an O vacancy holding two H in amorphous In-Ga oxide (In:Ga = 2:1) by HSE06 hybrid DFT (remark: a learned potential made the glass; not checked against measurements; only 4 of 8 sites gave a value) => SD over sites of the vacancy-filling reaction energy per H atom, H₂ gas as source, charge 0 before and 0 after filling, E_F = E_CBM 0.21 eV, SD over sites of the vacancy-filling reaction energy per H atom, H₂ gas as source, charge +2 before and 0 after filling, E_F = E_CBM 0.19 eV
splitting of CHC(C)NCHC* into co-products CCHNCC* and CH* on the (111) face of nickel by harmonic transition-state theory on rev-vdW-DF2 (remark: this method missed its lab check on barriers) => lg(k_fwd/s⁻¹) at 200 °C 6.4, lg(k_fwd/s⁻¹) at 300 °C 7.6, lg(k_fwd/s⁻¹) at 400 °C 8.5, 300 °C reverse rate constant per site at unit coverages, log10(k/s⁻¹) 5.1